r²SCAN+rVV10 gives a single Cu adatom on Mo(110) with Pt in a quarter of its top layer (remark: the added element's arrangement is assumed) a nearest-neighbor Mo distance at the saddle point of the minimum-barrier hop of 2.46 angstrom, a saddle-point height over the outermost atom of the clean surface, lowest-energy hopping path of 1.97 angstrom, a net atomic charge from Bader analysis at the saddle of the easiest hop of -0.19 e and an absolute Hirshfeld spin moment of the adatom at the saddle point of the easiest hop of 0.00 μB.